Computed values

[r2SCAN] amorphous In-Ga-Zn oxide (In:Ga:Zn = 3:2:1), Ga atom (bonded to 5 O; 3.38 Å from the defect) at an O vacancy (charge +2; the missing O was bonded to 3 In and 1 Zn; nearest metals In at 2.3 Å, In at 2.3 Å, Zn at 2.5 Å, In at 2.5 Å and Ga at 3.4 Å) (remark: not checked against measurements; a learned potential made the glass; includes a lasting rearrangement of the glass; without the cell's charged background, about 0.2 eV higher per unit of positive charge; with the core hole its sign may differ): initial-state gallium 1s core-electron binding energy minus its mean value in the film without defects = 0.10 eV, initial-state Ga 1s core-level shift (CLS) from the same atom's binding energy in the pristine structure = -0.03 eV
[rev-vdW-DF2 on r2SCAN+rVV10 geometries] reduced-density amorphous SiO2, reaction Si-O + HCl → Si-Cl + H-O of one molecule with one Si-O bond, average of 3 typical bonds (remark: the same calculation in r2SCAN+rVV10 missed its lab check on reaction energies; the glass is a bond-switching model): E(product) − E(empty glass) − E(free molecule) = 1.00 eV
[a mean-field microkinetic model on RPBE//rev-vdW-DF2 (worse than guessing on published processes)] Ir growth on Ir(100) by thermal ALD, half-cycle A: Ir(acac)(CO)2, half-cycle B: N2H4, doses: 10 Pa for 2 s then 100 Pa for 10 s, with 5 s purges, acac: acetylacetonate (remark: this model missed its lab check; the model has no sink for the precursor's carbon, so any that stays limits growth): lower bound of the atomic layer deposition temperature window, scanned over 50–400 °C = 325 °C
[r2SCAN with a full core hole] gallium zinc oxide (amorphous, 2 Ga per 1 Zn), O atom (of a hydroxyl; neighbours Ga at 1.84 Å (which has 4 O), Zn at 1.89 Å (4 O); H at 0.987 Å; 0.99 Å from the defect) at interstitial H (charge +1; as a hydroxyl; nearest metals Zn at 2.4 Å, Ga at 2.5 Å, Ga at 2.8 Å, Ga at 2.8 Å and Ga at 2.9 Å), 1 eV broadening, energies calibrated against the measured ZnO peak (remark: such values missed their lab check; a learned potential made the glass; includes a lasting rearrangement of the glass): O K-edge XANES onset energy at σ = 0.25 Mb = 534.30 eV, centroid energy of the O K-edge absorption spectrum between 528 and 548 eV = 539.97 eV, O K-edge XANES peak energy (peak 1 of 2) = 537.5 eV, O K-edge XAS peak position (peak 2 of 2) = 539.3 eV
[PBEsol with spin–orbit coupling + Landauer transport] Mo at the Σ3 (112)[1-10] symmetric tilt grain boundary (coherent twin) in bcc W, replacing W, 2.71 solute atoms per nm² (remark: the same calculation in r2SCAN missed its lab check on pure metals' clean boundaries; may not be converged): solute-induced increase in specific grain boundary resistance = -0.020 fΩ m², specific resistance = 1.17 fΩ m², mean probability of electron backscattering at the interface = 47.8 %, area-normalised Landauer conductance, G/A = 0.4080 ×10¹⁵ S/m²
[r2SCAN+rVV10] Ru(0001) covered by a quarter monolayer of hcp-hollow O in a (2×2) structure, band of the C-C stretch of CH bonded to two C and Pt (mixed with the bend of CH bonded to two C and Pt; C-C stretch of CH3 bonded to C; the highest in wavenumber of 3 such; one mode per cell) at the reacting site after the step Pt(MeCp)Me3 → Pt(MeCp)Me2* + Me*, lateral cell size 1.0 nm² (remark: not checked against measurements; the product may have lower forms): IR intensity per cell with the field normal to the surface = 12 km/mol
[ωB97M(2) with measured sublimation enthalpies and rev-vdW-DF2's formation energy of the solid] the reaction MoO2Br2(g) + 5/2 SiH4(g) → MoSi2(s) + 1/2 SiBr4(g) + 3 H2(g) + 2 H2O(g) (remark: the same calculation in ωB97M-V missed its lab check): reaction enthalpy at 298 K = -3.29 eV
[CCSD(T) with measured sublimation enthalpies and rev-vdW-DF2's formation energy of the solid] the reaction Ti(N(CH3)2)4(g) + 1/3 Si3H8(g) → TiSi(s) + 4 CH3NCH2(g) + 10/3 H2(g): reaction enthalpy at 298 K = 4.04 eV
[HSE06] zinc monoxide, Ag-N pair (Ag_Zn–N_O), charge +3, spin 1/2, about Cs symmetry, nucleus: Ag with 2 O at 2.00 Å and 1 N at 2.04 Å, part of the defect, 2.04 Å from the atom with the most spin: Voronoi spin population of the atom = -0.106 electrons, PAW-sphere p spin population of the atom = 0.001 electrons, d-orbital spin population in the atom's PAW sphere = -0.104 electrons, Nf↑ − Nf↓ in the atom's PAW sphere = 0.001 electrons
[r2SCAN] corundum (aluminium oxide), C-F pair (C_O–F_O), charge -3, C1 symmetry, atom: the defect's F, with 2 Al as neighbours: bond angle θ(Al-F-Al) = 90 °
[a mean-field microkinetic model on optB88-vdW//rev-vdW-DF2 (worse than guessing on published processes)] thermal ALD of Rh on Rh(211) from RhCp(CO)2, then O3, doses: 10 Pa for 2 s then 100 Pa for 10 s, with 5 s purges (remark: this model missed its lab check; every site acts as a step edge in the model; the precursor already loosens a ligand as it lands; the model has no sink for the precursor's carbon, so any that stays limits growth; no sign that the precursor is stable; crowding rests on a rough rule; saturation is unsure, as dense layers rebuild the surface): highest temperature of the ALD window, scanned from 50 to 400 °C = 400 °C
[r2SCAN molecular dynamics] boron nitride, B primary knock-on atom (PKA), hexagonal BN structure, atom with 3 N neighbours, 192 atoms at 0 K, lattice from r2SCAN+rVV10, recoil direction [1 -0.49 -0.51 -0.02] (31° from a bond), passing 0.1 Å from the B atom 2.5 Å along the path, one run with a 67.5 eV recoil: PKA kinetic energy at t = 2.28 fs = 49.50 eV, PKA kinetic energy at t = 2.97 fs = 43.70 eV, PKA kinetic energy at t = 4.51 fs = 40.99 eV, PKA kinetic energy at t = 7.01 fs = 24.78 eV, PKA kinetic energy at t = 10.26 fs = 3.14 eV, PKA kinetic energy at t = 15.11 fs = 2.22 eV
[HSE06 ΔSCF on r2SCAN+rVV10 geometries] (-111)-oriented monoclinic ZrO2 after surface hydroxylation (4.5 × 10¹⁴ OH/cm² in bridging sites), surface O atom (bonded to 3 Zr, and to Si of the adsorbate; 1.1 Å below the adsorbate-free surface's top heavy atom) beside intact adsorbed SiH4, coverage 0.75 × 10¹⁴ cm⁻² (remark: its lab check passed, but had no case like this; a bond of the surface opens): EB(O 1s) (adsorbate-free surface E_vac = 0, calibrated to one experimental line) = 534.95 eV, O 1s core-level shift with respect to the substrate line = 0.32 eV
[r2SCAN on HSE06 geometries] hafnium zirconate (Pc, no. 7), Ga-Y pair (Ga_Hf–Y_Zr), polar orthorhombic polymorph, (001) planes occupied alternately by hafnium and zirconium, defect with net charge -1, electron spin 1/2 and symmetry close to C1 (remark: this charge is never the stable one): integrated spin density summed over all Ga sites = -0.01 electrons, integrated spin density summed over all Hf sites = -0.01 electrons, integrated spin density summed over all O sites = 1.03 electrons, integrated spin density summed over all Y sites = 0.00 electrons, integrated spin density summed over all Zr sites = -0.01 electrons
[r2SCAN] OsAl (Pm-3m, no. 221), freestanding 1.12 nm (111) film, atomic layers: 13, termination: Al on both faces: separation of atomic planes 1 and 2 from the top after relaxation = 0.793 angstrom, separation of atomic planes 2 and 3 from the top after relaxation = 0.824 angstrom, separation of atomic planes 3 and 4 from the top after relaxation = 0.930 angstrom
[optB86b-vdW] a parallel bilayer of MgCl2 on ZrS2 in AbC AbC stacking, sites lettered from the bottom, anions in capitals, strained to a common lattice (remark: not checked against measurements): distance from the top atomic plane of the lower layer to the bottom atomic plane of the upper layer = 3.036 angstrom, electrostatic potential offset between vacuum plateaus (top minus bottom) = 105.8 mV, interlayer shear phonon frequency with the layers treated as rigid = 20.7 cm-1, rigid-layer LBM frequency = 42.1 cm-1
[RPBE on r2SCAN geometries] Ag (Fm-3m), Ti on Ag's site (remark: not checked against measurements): heat of solution of Ti from bulk titanium = 0.67 eV
[LAK on r2SCAN geometries] indium zinc oxide (amorphous, 1 In per 1 Zn), In atom (neighbours O at 2.10, 2.12, 2.18, 2.21, 2.24 and 2.27 Å; nearest metal Zn at 3.14 Å; 3.05 Å from the defect) at interstitial H (charge +1; as a hydroxyl; nearest metals In at 2.6 Å, In at 2.7 Å, In at 2.8 Å, Zn at 3.0 Å and In at 3.1 Å) (remark: such values missed their lab check, which had only other elements; a learned potential made the glass): indium-115 quadrupolar coupling C_Q = 150 MHz, ηQ = 0.49
[optB88-vdW on rev-vdW-DF2 geometries] bare Ni(111), ordered monolayer of the phosphonic acid C11H25O3P (R-PO(OH)2 → RPO3H* + ½ H2, R = undecyl), 3.21 molecules per nm², 1 per cell (remark: this kind of calculation missed its lab check; such changes were mostly too negative; noisy by about 0.05 eV): work function change upon coating = -1.15 eV
[ωB97M-V//ωB97X-D3(BJ)] intermediate in the gas-phase exchange of ligands between YCl3 and Al(C2H5)3 to give Y(C2H5)Cl2 and Al(C2H5)2Cl, spin multiplicity 1, containing both the breaking and the forming bonds (remark: not checked against measurements): ΔH(298 K) relative to separated reactants = -148.5 kJ/mol
[DD-r2SCAN] baddeleyite-type hafnium dioxide, Al-S pair (Al_Hf–S_O), lowest formation energy configuration for each q (remark: not checked against measurements): ΔV_rel (q = -1, EF = EV) = 12.2 Å³, relaxation volume for q = -1, EF at the CBM = 10.9 Å³, dE_f/dε_∥ ((001) biaxial strain, tension positive, charge state -1, EF = E_VBM) = -54 meV/%, formation energy change per unit tensile strain under [100] uniaxial stress, q = -1, EF at the valence band maximum = -88 meV/%
[LAK ΔSCF on r2SCAN geometries] amorphous In-Ga-Zn oxide (In:Ga:Zn = 1:3:6), Ga atom (with a share of the trapped electrons; neighbours O at 1.84, 1.87 and 1.90 Å; nearest metal In at 2.63 Å; 1.93 Å from the defect) at an O vacancy (charge 0; the missing O was bonded to 1 In, 1 Ga and 2 Zn; nearest metals In at 1.6 Å, Ga at 1.9 Å, Zn at 2.1 Å, Zn at 2.1 Å and Zn at 3.5 Å) (remark: not checked against measurements; a learned potential made the glass): Ga 2p core-level shift (CLS) from the mean Ga binding energy in the pristine film = -0.07 eV
[RPBE on rescaled r2SCAN geometries] one oxygen atom introduced into the amorphous Ru46W28N26 structure, one cell, most stable site, distances to neighboring W atoms 1.95, 2.11 and 2.15 Å, without ZPE correction (remark: not checked against measurements; a site's energy may be too low, if the glass itself settled; a most stable site has a host atom moved to another place, and a lower one may have been missed; a learned potential made the glass): ΔE_sol per atom from triplet O2(g) at the lowest-energy site = -1.89 eV
[r2SCAN] magnesium monoxide, Rh-for-Mg substitution, overall spin moment 1 μB when the defect charge is +2, 0 μB when it is +1 (remark: such values missed their lab check): effective mode energy in charge state +2, one-dimensional +2/+1 configuration coordinate = 71 meV, Franck–Condon shift dFC in charge state +1, from the geometry of charge state +2 = 0.97 eV, dimensionless Huang–Rhys coupling constant S for the defect relaxing in charge state +1 from its charge +2 geometry = 12, effective mode energy in charge state +1, one-dimensional +2/+1 configuration coordinate = 73 meV, spectral width of the emission at T = 0 K (e⁻ capture, initial q = +2) = 0.67 eV
[rev-vdW-DF2] GaN(0001) with three NH2 and one NH3 per four surface Ga atoms (one adsorbate on each), band of the Ga-N stretch of NH2 bonded to Ga (mixed with the torsion of NH2 bonded to Ga; 11 modes per cell), lateral cell size 1.0 nm² (remark: the slab has an unscreened polarization field): ⟨d⟩ of the stretching bonds = 1.934 angstrom
[optB88-vdW//rev-vdW-DF2] CH3OH* → CH3* + OH* on CO-precovered Mo(110) (7.1 CO/nm²), simulation cell of 1.12 nm² in the surface plane (remark: not checked against measurements): reaction energy at infinite separation of the adsorbed species = -1.41 eV
[RPBE on rescaled rev-vdW-DF2 geometries] inward migration of B at the mixed Si/Ti-terminated (131) surface of C54-TiSi2, axes a < b < c, 1.4 B atoms/nm², from its most stable site up to 2.15 Å deep to that 2.15 to 4.3 Å deep (remark: not checked against measurements; the saddle leads to a state with a displaced host atom): overall activation barrier Ea (not ZPE-corrected) = 1.17 eV
[rev-vdW-DF2//r2SCAN+rVV10] mono-H-terminated Si(100)-(2×1) (one H bonded to each dimer atom), etch step (*Si)2SiBr2 + Br(g) → (*Si)SiBr3 + *Si• (Br• breaking the Si-Si back bond; once the site has reacted with 1 HBr), lateral cell area of 1.18 nm² (remark: r2SCAN+rVV10 missed its lab check on barriers; a barrierless path may exist; a structure isn't fully relaxed; its electronic state is in doubt; semilocal DFT tends to lower or remove radicals' barriers; the path was followed in a higher electronic state; without the halogen atom's spin-orbit coupling): ETS relative to the separated reactants = -1.21 eV
[HSE06] As_Se in free-standing monolayer penta-PdSe2 (remark: a hybrid suits the metal reservoir poorly; not checked against measurements): neutral defect formation energy (solid arsenic and solid selenium references) = 0.77 eV
[LC-ωPBE-D3(BJ)/SMD//B3LYP-D4] the aqueous cleavage of the Si-Si bond of Si(SiH3)(OH)2-SiH3 (a cluster model of silicon) by OH⁻, no further explicit waters, etchant at 1 mol/L, associative path (remark: this method missed its lab check; with so few waters the barrier may be far off): effective activation Gibbs energy at 25 °C (maximum rise above the lowest preceding minimum, reactants included) = 56.0 kJ/mol, log10(k_Eyring/s⁻¹) per bond at 25 °C with 1 mol/L etchant = 3.0
[rev-vdW-DF2] single Sn adatom supported on a WSe2 monolayer sheet (remark: the same calculation in r2SCAN+rVV10 missed its lab check on metal adatoms): Eb of the adatom relative to the free atom (negative = bound) = -0.979 eV
[binary-encounter-Bethe (BEB) theory on G0W0 levels//ωB97X-D3(BJ)] gaseous Zn(NMe2), name: (dimethylamido)zinc (remark: not checked against measurements): total electron-impact ionization cross section at 8 eV = 0.0470 Å², total electron-impact ionization cross section at 10 eV = 0.679 Å², total electron-impact ionization cross section at 12 eV = 1.32 Å², total electron-impact ionization cross section at 15 eV = 2.52 Å², total electron-impact ionization cross section at 20 eV = 4.93 Å², total electron-impact ionization cross section at 30 eV = 8.40 Å²